Simulation summary

crystal; space group; system; functional; remark; result
Ru2CoCu2Al5; P4mm; neutral Al-on-Ru antisite (next to 8 Al, 1 Co and 5 Ru), 40-atom cell; PBEsol+DMFT; -; "largest screened d-shell local moment in the paramagnetic phase 0.297 Bohr magnetons; highest instantaneous on-site magnetic moment of the d electrons 1.368 Bohr magnetons"
Nb₂VAu₂; I4/mmm; neutral Nb-on-Au antisite defect, 25-atom supercell, elemental reference states; PBEsol; -; E_form 1.03 eV
WTiSi₂C₄; P3m1; -; PBEsol; -; electronic DOS in a window of about ±0.2 eV centered on the Fermi energy 0.292 states/eV per atom
Sc3HfPt12; P4/mmm; neutral Pt vacancy (site 1 of 5), 32-atom cell, from the pure elements; LAK; doubtful: it includes the strain energy of another functional's geometry; E_form 1.74 eV
GaAl₂BN₄; I4̄; -; r2SCAN; -; mean atomic volume 9.4 Å³ per atom
Pd₂Si; P4/nmm; Al-for-Si substitution, sublattice concentration 1/8; vdW-DF2; -; electronic DOS in a window of about ±0.4 eV centered on the Fermi energy 0.162 states/eV per atom
AsSeCl; P63mc; sheet, 2 layers; r2SCAN+D4; doubtful; VBM depth below vacuum 7.03 eV
Ba3Sr; Cmcm; (001) surface, 10.3 Å film; r2SCAN; -; workfunction 2.43 eV
moissanite-6H (SiC); -; Ge-for-C substitution (site 3 of 3), sublattice concentration 1/24; AM05; doubtful: it includes the strain energy of another functional's geometry; substitutional energy 4.61 eV
Ac2S2Te; P-3m1; -; r2SCAN+D4; -; CBM effective mass 0.57 m_0
Ta₂Pt(101) surface; I4/mcm; slab thickness = 12.0 Å; HSE06; -; calculated band gap Eg 0.00 eV
Ni₂Cu₁₃; P1̄; neutral Cu-on-Ni antisite defect, Cu-rich environment, 30 atoms per supercell; PET-OMAD-S (machine-learned potential); -; E_form -0.03 eV
Sc₂RhGa₈; P4/mmm; neutral Ga vacancy (site 1 of 3), calculated in a cell of 33 atoms; r2SCAN; -; electronic DOS in a window of about ±0.4 eV centered on the Fermi energy 0.302 states/eV per atom
InGa₃BP₅; R3m; -; r2SCAN; -; CBM effective mass 0.20 m_0
Ti₅Cr; Cmmm; -; MACE-MPA-0 (machine-learned potential); -; wavenumber of the lowest-lying optical phonon at the Brillouin zone centre (negative if imaginary) 92.73 cm⁻¹
EuFe₂P₂(101) surface; I4/mmm; slab thickness = 7.1 Å; r2SCAN; -; net magnetization 2.44 Bohr magnetons per atom
CaAuAs(112̄0) surface; P6̄m2; slab thickness = 10.8 Å; r2SCAN; -; workfunction 3.84 eV
Pt₆Pd₂B; Fm3̄m; Cu-for-Pt substitution, sublattice concentration 1/24; PET-MAD-S 1.6 (machine-learned potential); -; substitutional energy 0.00 eV
LaYRuCu; F-43m; (110) surface, 9.8 Å film; vdW-DF3-opt1; -; workfunction 3.10 eV
In3Al3P4Sb2; P1; neutral In-on-Sb antisite (next to 1 Al and 3 In), 24-atom cell, from the pure elements; optPBE-vdW; doubtful: it includes the strain energy of another functional's geometry; E_form 1.39 eV
HfSn₂GeO₈; P4̄m2; neutral O vacancy (next to 1 Hf and 2 Sn), calculated in a cell of 24 atoms; PBEsol; -; "calculated maximum gap around the Fermi energy 1.614 eV; calculated E_gap (HOMO-LUMO) 1.614 eV"
Ba₅Nb₄O₁₅; P3̄m1; Hf-for-Nb substitution (3-fold site), sublattice concentration 1/4; LDA; -; "M_tot per cell 1 Bohr magnetons; maximum site-projected spin moment 0.298 Bohr magnetons"
YAuSi; P63/mmc; neutral Y vacancy, 24-atom cell; HSE06; -; electronic DOS in a window of about ±0.4 eV centered on the Fermi energy 0.371 states/eV per atom
RhAu₂Zn₃; P4/mmm; neutral Zn-on-Au antisite defect, 24-atom supercell, elemental reference states; PBEsol; -; E_form 0.30 eV